Calculated properties

Ba3Au8Sn3 [C2/m, no. 12] was studied in DFT (r2SCAN), where its formation energy equals -0.60 eV/atom.